Simulation summary

a ThSe (100) [Fm-3m]/TaN (100) [Fm-3m] stack was studied in r2SCAN+rVV10, where its work of separation equals 1.30 J/m^2, its shortest interfacial contact distance equals 2.58 Å and its contact potential difference Φ(ThSe) − Φ(TaN) equals -0.416 eV.

Within r2SCAN+rVV10, a ZnAl2Te4 (100) [I-4]/ZnS (10-10) [P6_3mc] [4H polytype] stack is found to have a work of separation of 0.152 J/m^2, a shortest interfacial contact distance of 2.84 Å and a potential step due to the interface dipole of -0.528 eV.

Within r2SCAN+rVV10, a Na (110) [Im-3m]/HfW2 (111) [Fd-3m] stack is found to have a work of separation of 1.67 J/m^2, a shortest interfacial contact distance of 3.00 Å and a contact potential difference Φ(Na) − Φ(HfW2) of -2.21 eV.

Within r²SCAN, W/Ge (110) is found to have an interface energy per unit area of 1.94 J/m^2.